Simulation summary

C₁₀H₉NO₂ [P2₁, #4] / rVV10 / calculated lowest direct band-gap energy E_dir: 2.876 eV
Cs₂GeCl₃Br [I4mm, #107] / GGA-PBEsol / calculated lowest direct band-gap energy E_dir: 1.424 eV
C₁₀Cl₈ [P2₁/c, #14] / HSE06+D3(BJ) / calculated lowest direct band-gap energy E_dir: 2.966 eV
Sc₃YLi₄Te₈ [C2/m, #12] / HSE / calculated lowest direct band-gap energy E_dir: 1.276 eV / m_h* (harmonic average over directions): 0.258 mₑ
PbSbAsO₆ [P312, #149], on the lattice of BaSbAsO6 / GW (G0W0@r²SCAN) / calculated lowest direct band-gap energy E_dir: 4.900 eV
Pb₂OSe [P4/nmm, #129] / HSEsol / calculated lowest direct band-gap energy E_dir: 1.916 eV
ZnLaMg₂P₃ [P6₃/mmc, #194] / HSEsol / calculated lowest direct band-gap energy E_dir: 1.997 eV
AlIn₄P₄As [R3m, #160], +2% biaxial strain in the (11-20) plane, other dimensions held / GGA-PBEsol / calculated lowest direct band-gap energy E_dir: 0.161 eV
Ag2CdSnTeS2Se [Cm] / SCAN0 / calculated lowest direct band-gap energy E_dir: 1.556 eV
HgCsN₃O₆ [R3, #146], -4.5% biaxial strain in the (0001) plane / HSEsol / calculated lowest direct band-gap energy E_dir: 3.786 eV
AlIn₄P₃Sb₂ [Imm2, #44] / SCAN+rVV10 / calculated lowest direct band-gap energy E_dir: 0.230 eV
AlNaMg₂Se₄ [I4̄2m, #121] / HSE / calculated lowest direct band-gap energy E_dir: 3.573 eV